Calculations on gaseous Ir(chd) (name: (1,3-cyclohexadiene)iridium) with binary-encounter-Bethe (BEB) theory on G0W0 levels//ωB97X-D3(BJ) (remark: not checked against measurements) yield a total electron-impact ionization cross section at 8 eV of 0.567 Å², a total electron-impact ionization cross section at 10 eV of 2.00 Å², a total electron-impact ionization cross section at 12 eV of 3.76 Å², a total electron-impact ionization cross section at 15 eV of 6.87 Å², a total electron-impact ionization cross section at 20 eV of 12.0 Å² and a total electron-impact ionization cross section at 30 eV of 18.8 Å².
With RPBE//rev-vdW-DF2, we obtain for Al(CH3)3 adsorbed on Al-terminated γ-TiAl(110) precovered with 8.8 CH3 per nm² (1.37 nm² cell) (remark: the same calculation in rev-vdW-DF2 missed its lab check on clean surfaces; the surface itself rearranges; an adsorbed state may be short-lived; it may split as it lands; the layer has a lower arrangement that the search missed; the search may have missed a lower arrangement of the layer; may include a further rebuilding of the surface; the layer is metastable; it binds differently on the clean surface) an adsorption energy penalty vs. the clean surface (positive = weaker binding) of 0.30 eV.
Calculations on an ordered monolayer of the carboxylic acid C7H5F9O2 (R-COOH → RCOO* + H*, R = 1H,1H,2H,2H-perfluorohexyl, H* on a surface anion) on unpassivated (110) face of rutile-structured SnO2 (2.33 molecules per nm², 1 per cell) with optB88-vdW on rev-vdW-DF2 geometries (remark: this kind of calculation missed its lab check; sensitive to the slab's thickness; such changes were mostly too negative) yield a work function change upon coating (vacuum level shift, no band bending) of -0.81 eV.
With r2SCAN, we obtain for an Ag-for-In substitution in bixbyite In2O3 [Ia-3, cubic] (on the In site with 6 O neighbours at a mean 2.19 Å, net spin 0 μB at charge 0 and 1 μB at charge -1) (remark: the host also self-traps holes; such barriers missed their lab check, and real ones can be far lower) a classical thermal barrier for hole capture from the 1D configuration-coordinate model, starting charge state -1 of 0.22 eV and a hole capture barrier from Marcus theory (initial charge state -1) of 0.12 eV.
Calculations on interstitial K in ferroelectric LiNbO3 [R3c, rhombohedral] with r2SCAN (remark: a lower state may be missing) yield a no. of unpaired electrons for defect charge 0 of 1.
With HSE06, we obtain for the complex formed by a Mg-for-Si substitution and a P-for-Si substitution in 4H-CSi [P63mc, hexagonal] (4H polytype, charge +1, spin 1, on the quasi-cubic site of Si and the quasi-cubic site of Si, about C1 symmetry, nucleus: Mg with 4 C at 2.08 to 2.15 Å, part of the defect, 2.15 Å from the atom with the most spin) a ²⁵Mg quadrupolar coupling constant CQ of -14.0 MHz, a quadrupolar asymmetry parameter ηQ of 0.25, a site spin magnetisation (Voronoi-cell integration) of 0.103 electrons, a s-orbital spin population in the atom's PAW sphere of -0.006 electrons, a net p-electron spin within the atom's projector augmented-wave sphere of 0.036 electrons and an atomic d spin population ρd (PAW sphere) of 0.013 electrons.
Calculations on the band of the antisymmetric C-H stretch of CH3 bonded to Ga (4 modes per cell) at the reacting site after the step GaMe3 → GaMe2* + Me* on clean Ru(0001) (1.0 nm² cell) with r²SCAN+rVV10 (remark: such values missed their lab check in r2SCAN+rVV10; the product may have lower forms) yield an ω_harm (intensity-weighted mean) of 3110 1/cm, an anharmonic vibrational frequency in the Morse approximation of 2981 1/cm and a ν̃_harm with H replaced by ²H of 2303 1/cm.
Calculations on a shorted capacitor of wurtzite Al0.86B0.14N (0001) between W-ended WN(0001) electrodes (8 cation planes thick, ordered alloy with zigzag chains of the rarer cation, NiAs-type WN strained to fit the film, single domain) with PBEsol with a finer k-mesh on r²SCAN+rVV10 geometries (remark: the same calculation in HSE06 missed its lab check; the electrode is strained by up to 5.5%; an interface reacted) yield a conduction-band offset from the electrode Fermi level (P away from the interface) of 1.84 eV, a Schottky barrier for electrons ΦBn (P toward the contact) of 2.12 eV, a p-type Schottky barrier with polarisation pointing away from the interface of 2.59 eV and a Φp (P pointing toward the interface) of 2.31 eV.
With rev-vdW-DF2, we obtain for SiF3 adsorbed on Si-terminated Mo3Si(110) precovered with 14.8 Si per nm² (1.35 nm² cell) (remark: the surface itself rearranges; the layer has a lower arrangement that the search missed) a shortest Si_ads–Si_surf distance of 2.33 Å and a longest F-Si bond length in the adsorbate of 1.60 Å.
Calculations on the gas-phase ligand-exchange reaction SiH2ClCH3 + AlH3 → SiH3Cl + AlH2(CH3) with transition-state theory with Eckart tunneling on PBE0-D3(BJ)//ωB97X-D3(BJ) (remark: not checked against measurements) yield a log10 of the high-pressure-limit rate constant (cm³ molecule⁻¹ s⁻¹) at 100 °C of -23.4, a log10 of the high-pressure-limit rate constant (cm³ molecule⁻¹ s⁻¹) at 200 °C of -21.4, a log10 of the high-pressure-limit rate constant (cm³ molecule⁻¹ s⁻¹) at 300 °C of -20.0 and a log10 of the high-pressure-limit rate constant (cm³ molecule⁻¹ s⁻¹) at 400 °C of -19.1.
Calculations on a C atom (bonded to 3 H and Si; one of 3 alike) of intact adsorbed SiMe3Cl on bare (010)-oriented β-Ga2O3 surface (coverage 0.73 per nm²) with HSE06 ΔSCF on r²SCAN+rVV10 geometries (remark: its lab check passed, but had no case like this; the surface is metastable, as it has a lower form; at best metastable, as a reacted form is lower) yield a C 1s core-level binding energy (CLBE, from the surface's pre-adsorption vacuum level, aligned to one measured peak) of 290.87 eV.
With r2SCAN, we obtain for an O atom (bonded to 4 In; 3.45 Å from the defect) at an O vacancy holding one H (charge +1; as H on metal; the missing O was bonded to 3 In; nearest metals In at 1.9 Å, In at 2.0 Å, In at 2.1 Å, Zn at 3.5 Å and In at 3.5 Å) in amorphous indium zinc oxide with an atomic In:Zn ratio of 5:1 (remark: such values missed their lab check; a learned potential made the glass) a NQCC C_Q for ¹⁷O of 3.25 MHz and a ηQ of 0.47.
With r²SCAN+rVV10, we obtain for Zr-site-substituted BaZrO3 in the perovskite structure (2 Sn per 8 f.u.) (one quasi-random cell, stress-free, space group P4/mmm) (remark: not checked against measurements; its symmetry isn't settled) a fraction of O character at the top of the valence band of 0.99, a fraction of Zr character at the bottom of the conduction band of 0.90 and a fraction of Ba character at the bottom of the conduction band of 0.05.
With PBEsol on r²SCAN geometries, we obtain for the recoil ejection of Cl from the surface of clean Ge(100)-p(2×2) buckled-dimer surface after addition of 1.6 HCl per nm² (kick along the outward normal to the Cl atom, which has 1 Cl-Ge bond to the surface and is outermost, 1.28 nm² cell at 0 K) (remark: the same calculation in r2SCAN missed its lab check on differences between elements' cohesive energies) an energy to remove a neutral Cl atom to infinity without relaxation of 3.89 eV.
Calculations on the reaction O-H* + AlMe3 → O-AlMe2* + CH4 (first ligand exchange) on wurtzite ZnO(10-10), hydroxylated with 3.0 nm⁻² terminal OH, 3.0 nm⁻² bridging OH and 3.0 nm⁻² H2O (1.34 nm² cell) with r²SCAN+rVV10 yield a Bader charge of the reacting H atom at the transition state of 0.42 e, a Bader charge of the reacting Al atom at the transition state of 2.44 e and a Bader charge of the reacting C atom at the transition state of -0.62 e.
With RPBE//r²SCAN+rVV10, we obtain for the etch step (*O)3Si(OH) + HF(g) + NH3(g) → (*O)2SiF(OH) + *OH + NH3(g) (HF breaking the Si-O back bond, with NH3 as the proton's relay) on α-quartz SiO2(10-10) at 7.6 vicinal silanol groups/nm² (1.31 nm² cell) (remark: r2SCAN+rVV10 missed its lab check on barriers; a higher saddle may lie on the way; a proton is already shared or passed in the adsorbed state) an activation barrier relative to the adsorbed reactants of 2.28 eV.
Calculations on an O vacancy in ceria (CeO2) (net spin 0 μB at charge +2 and 1 μB at charge +1) with HSE06 (remark: such values missed their lab check) yield a luminescence band width at 0 K for capture of a hole by the defect with charge +1 of 0.52 eV.
Calculations on Pca2₁ ZrO2 with 12.5% Y on cation sites, compensated by vacancies on 3.12% of O sites ((001) film at 0% biaxial strain, one quasi-random Zr28Y4O62 cell) with r²SCAN+rVV10 (remark: a more distorted form of the stress-free polar phase is lower) yield a volume per cation site of 34.72 Å3, a ⟨δ_polar⟩ of the anions from fluorite sites of 0.243 Å and a σ∥ (mean in-plane stress, tensile positive) of 0.0 GPa.
Calculations on an O atom (bonded to 1 In and 3 Zn at 1.96 to 2.12 Å) in amorphous In-Ga-Zn oxide (In:Ga:Zn = 5:1:6) (defect-free, quenched sample 5) with r2SCAN (remark: such values missed their lab check; a learned potential made the glass) yield a NQCC C_Q for ¹⁷O of 2.11 MHz and a ηQ of 0.09.
Calculations on SiH3Cl* dissociation to SiH3* + Cl* over Si-terminated HfSi(210) (lattice constants b < c < a) with RPBE//rev-vdW-DF2 (remark: it probably has a faster way to split) yield an energy barrier for the surface reaction from the adsorbed initial state of 0.03 eV and a transition-state energy referenced to the vapour-phase reactant of -0.65 eV.
Calculations on Si-substituted Zr site in an a-ZrO2 stack with TiN(001) electrodes on both sides and 5.2 more O per square nanometre (2.5 Å from the electrode's outer plane at interface 1, at a site bonded to 1 N + 6 O, 8.6×10¹³ per cm²) with r2SCAN (remark: one site in one model; includes a wider rearrangement of the stack; only its sign was checked against measurements) yield a shift in electron barrier height (positive if the EWF increases) of -0.01 eV.
Calculations on the complex formed by a F-for-O substitution and a Sc-for-Hf substitution in baddeleyite-type HfO2 (charge -1, spin 1/2, on the O site with 3 Hf at a mean 2.08 Å, about C1 symmetry, nucleus: Hf with 7 O at 2.04 to 2.24 Å, 3.54 Å from the atom with the most spin) with HSE06 (remark: hardly checked against measurements for such a metal; the orbital term is left out, and may be large; the isotropic part lacks core polarization) yield a ¹⁷⁷Hf A-tensor eigenvalue of smallest magnitude of 11.1 MHz, a principal component of A(¹⁷⁷Hf) with the second-largest magnitude of 12.0 MHz and a principal component of A(¹⁷⁷Hf) with the largest absolute value of 12.3 MHz.
With ωB97M-V/SMD//B3LYP-D4, we obtain for the first intermediate in the aqueous cleavage of the In-O bond of In(OH)2(H2O)-OZn(OH)(H2O)2 (a cluster model of an oxide of In, Ga, Zn or Sn, such as IGZO or ITO) by HF2⁻ (3 further explicit waters, etchant at 1 mol/L, a path on which the metal first binds the new group; at this point: with the bond whole and a new group other than water on the metal) a Wiberg bond index of the newly formed In–F bond of 0.42.
Calculations on a recoiling W atom in WS2 (2H polytype, bonded to 6 S, 150-atom cell at 0 K, at r2SCAN+rVV10's lattice, kicked about 3° off [-1010], 38° from pointing at a bonded neighbour, on a line that passes 1.5 Å from the S atom 1.9 Å ahead) with r²SCAN molecular dynamics (remark: not checked against measurements) yield an E_stored (relaxed defects, E_PKA = 35.7 eV) of 10.10 eV.